Y2CoMnO6 (space group P21/c) by r2SCAN+U -> √⟨u_a²⟩ of Y at 298 K 0.068 Å, root-mean-square displacement of yttrium atoms along b at 298 K 0.062 Å, rms vibrational amplitude of yttrium in the c direction at 298 K 0.069 Å, √⟨u_a²⟩ of Co at 298 K 0.063 Å, root-mean-square displacement of cobalt atoms along b at 298 K 0.064 Å, rms vibrational amplitude of cobalt in the c direction at 298 K 0.061 Å
chalcocyanite (CuSO4) by DFT-r2SCAN -> √⟨u_a²⟩ of Cu at 298 K 0.092 Å, root-mean-square displacement of copper atoms along b at 298 K 0.088 Å, rms vibrational amplitude of copper in the c direction at 298 K 0.104 Å, √⟨u_a²⟩ of S at 298 K 0.071 Å, root-mean-square displacement of sulfur atoms along b at 298 K 0.079 Å, rms vibrational amplitude of sulfur in the c direction at 298 K 0.078 Å
KScTeSe (space group R3m) by r2SCAN+rVV10 -> rms vibrational amplitude of selenium in the c direction at 298 K 0.099 Å, √⟨u_⊥c²⟩ of Se at 298 K 0.096 Å
Ba2La2Se5 (space group Cmce) by r2SCAN+rVV10 -> √⟨u_a²⟩ of Se at 298 K 0.100 Å, root-mean-square displacement of selenium atoms along b at 298 K 0.104 Å, rms vibrational amplitude of selenium in the c direction at 298 K 0.101 Å
Ti2AlN (space group P63/mmc) by DFT-r2SCAN -> rms vibrational amplitude of titanium in the c direction at 298 K 0.055 Å, √⟨u_⊥c²⟩ of Ti at 298 K 0.054 Å, rms vibrational amplitude of aluminum in the c direction at 298 K 0.061 Å, √⟨u_⊥c²⟩ of Al at 298 K 0.084 Å, rms vibrational amplitude of nitrogen in the c direction at 298 K 0.065 Å, √⟨u_⊥c²⟩ of N at 298 K 0.057 Å
stannite Cu2ZnGeSe4 (space group I-42m) by DFT-r2SCAN -> rms vibrational amplitude of copper in the c direction at 298 K 0.130 Å, √⟨u_⊥c²⟩ of Cu at 298 K 0.126 Å, rms vibrational amplitude of zinc in the c direction at 298 K 0.119 Å, √⟨u_⊥c²⟩ of Zn at 298 K 0.113 Å, rms vibrational amplitude of germanium in the c direction at 298 K 0.092 Å, √⟨u_⊥c²⟩ of Ge at 298 K 0.091 Å
CuMg14AlO16 (space group P4/mmm) by DFT-r2SCAN -> rms vibrational amplitude of copper in the c direction at 298 K 0.087 Å, √⟨u_⊥c²⟩ of Cu at 298 K 0.106 Å, rms vibrational amplitude of magnesium in the c direction at 298 K 0.064 Å, √⟨u_⊥c²⟩ of Mg at 298 K 0.067 Å, rms vibrational amplitude of aluminum in the c direction at 298 K 0.092 Å, √⟨u_⊥c²⟩ of Al at 298 K 0.057 Å
LaFeGe3 (space group I4mm) by DFT-r2SCAN -> rms vibrational amplitude of lanthanum in the c direction at 298 K 0.083 Å, √⟨u_⊥c²⟩ of La at 298 K 0.082 Å, rms vibrational amplitude of iron in the c direction at 298 K 0.074 Å, √⟨u_⊥c²⟩ of Fe at 298 K 0.071 Å, rms vibrational amplitude of germanium in the c direction at 298 K 0.085 Å, √⟨u_⊥c²⟩ of Ge at 298 K 0.090 Å